Computed values

amorphous SiO2 surface with an OH density of 4.1 nm⁻², reaction O-H* + Hf(NEtMe)4 → O-Hf(NEtMe)3* + HNEtMe (Hf(NEtMe)4 = tetrakis(ethylmethylamido)hafnium) at a full inhibitor layer of (dimethylamino)trimethylsilane (bound by SiMe3(NMe2) + H* → SiC3H9* + C2H7N; 2.8 per nm²), less one molecule per cell,, 1.45 nm² surface unit cell, gas-phase pressure of 10 Pa
functional: transition-state theory on r²SCAN+rVV10
remark: not checked against measurements; one patch of a glass that a learned potential made; the slab has a lower form; with estimated vibrations
Arrhenius activation energy of the gaseous product's desorption step, 250 °C: 0.61 eV
log10(A_des / s⁻¹) for the gaseous product at 250 °C: 18.1
log10 of the rate coefficient for desorption of the gaseous product in s⁻¹ at 250 °C: 12.2